When In3GaTeSe3 (Pm, #6) (ordered Pm structure with 28% unlike-atom pairs) is calculated with LDA (remark: doubtful: it includes the strain energy of another functional's geometry), the energy relative to the Pm order with 39% unlike pairs is -0.693 meV/atom.